Within DFT-PBEsol, ScNbC2 in R-3m (under +1% of biaxial strain in the (0001) plane ({111} on the underlying cubic axes)) is found to have a lattice constant a of 3.207 Å and a lattice parameter c of 15.65 Å.